First-principles data

Compound; Symmetry; System; Method; Remark; A(⁹¹Zr) principal value (smallest in magnitude) [MHz]; Intermediate-magnitude principal value of the ⁹¹Zr hyperfine tensor [MHz]; A(⁹¹Zr) principal value (largest in magnitude) [MHz]
monoclinic ZrO2; P21/c; Si on Zr's site next to a vacancy of O, charge -1, spin 1/2, on the O site with 3 Zr at a mean 2.09 Å, about C1 symmetry, nucleus: Zr with 7 O at 2.04 to 2.29 Å, 3.41 Å from the atom with the most spin; HSE06; "the isotropic part is numerically unsure by about 3 MHz; the isotropic part lacks core polarization"; -8.33; -9.30; -11.8